compound  symmetry  theory  bulk modulus [GPa]
Sr2InGe3  P3m1  r²SCAN  46
HfZrO  Pmn21  r²SCAN  174
Ir8As23N  Pm  r²SCAN  141
Sr2RhCu2  Immm  r²SCAN  55
Ag2MoO4  P-1  r²SCAN  58
Ca3Se2Cl2  R-3m  r2SCAN+rVV10  31
BaGe  Cmcm  r²SCAN  32
La2SnO  P4/nmm  r2SCAN+rVV10  71